Simulation summary

When one extra Ga atom in hexagonal pentatitanium trisilicide (P6_3/mcm, #193) (having taken the site of one Si, which it pushed off) is calculated with r2SCAN, the magnetic moment on the Ga atom is 0 μ_B, the relaxation volume is 15.5 Å³, the minimum Ga-Ti distance is 2.62 Å and the minimum Ga-Si distance is 3.00 Å.